Calculated properties

## Mg₂Ni₄C in I4₁/amd
HSE06 hybrid DFT results
calculated energy band gap: 0.00 eV

## Gd(TeO₃)Br in Pnma
r2SCAN meta-GGA results
conduction-band effective mass along b: 1.2 m_e
electron effective mass along the a axis: 20 m_e
electron effective mass along c: 28 m_e

## Mg2AlSn in P21/m
r2SCAN meta-GGA results
per-atom electron population of the occupied Al(3p) states: 2.9
Al 3p-band center vs. EF (occupied states): -2.84 eV
per-atom electron population of the occupied Sn(5s) states: 1.6
Sn 5s-band center vs. EF (occupied states): -7.86 eV
per-atom electron population of the occupied Sn(5p) states: 3.6
Sn 5p-band center vs. EF (occupied states): -3.16 eV

## cubic RbMgF₃
r2SCAN meta-GGA results
conduction-band density-of-states effective mass: 0.48 m_e
300 K effective density of conduction-band states NC: 8.3e+18 per cm³
energy difference between the first and second conduction bands: 2.21 eV
effective mass of a hole (m*h): 4.2 m_e
effective hole mass for density of states calculations: 14 m_e
effective density of states in the valence band at 300 K: 1.4e+21 per cm³

## Nb₂AuAl in P4/mmm
r2SCAN meta-GGA results
unscreened Drude plasma energy: 5.21 eV
unscreened plasma energy (minimum over polarisation directions): 3.89 eV
lowest plasmon energy ħω_pl: 17.13 eV
plasmonic quality factor −ε1/ε2 at 633 nm: 0.20
αs (opaque sample): 38 %
visible light transmission (VLT) through a 10 nm film: 26 %

## C₄H₂₀B₆N₂O₁₄ in P1̄
r2SCAN+rVV10 results
splitting of the top two valence bands: 0.00 eV

## C₁₄H₁₆FN₅O₃ in P1̄
r2SCAN+rVV10 results
calculated direct gap Eg^dir: 2.53 eV

## HgCd₄Se₅ in R3m
r2SCAN+rVV10 results
ΔHf: -0.62 eV atom⁻¹

## Sr₂NF in R3̄m
r2SCAN meta-GGA results
band gap pressure coefficient: 71.9 meV/GPa
calculated band-gap deformation potential dE_g/d ln V: -4.30 eV
calculated hydrostatic deformation potential of the lowest direct gap (dE/d ln V): -4.47 eV
bulk modulus (K): 59.8 GPa

## HfGaSn in Cmcm, 119Sn Mössbauer spectrum
r2SCAN meta-GGA results
δ(Sn) relative to CaSnO₃ or SnO₂: 1.89 mm/s
Mössbauer quadrupole splitting of tin: 1.00 mm/s
tin electric field gradient (Vzz): -11.9 ×10²¹ V/m²
asymmetry parameter of the electric field gradient at Sn: 0.28

## Hf₂SnN in R3m
r2SCAN meta-GGA results
average volume of hafnium atoms by Bader partitioning: 14.5 Å3
average volume of tin atoms by Bader partitioning: 25.5 Å3
average volume of nitrogen atoms by Bader partitioning: 11.9 Å3

## Rb₃BrClF in P2₁/m
r2SCAN+rVV10 results
closest Rb–F contact distance: 2.68 Å
closest Rb–Cl contact distance: 3.25 Å
closest Rb–Br contact distance: 3.43 Å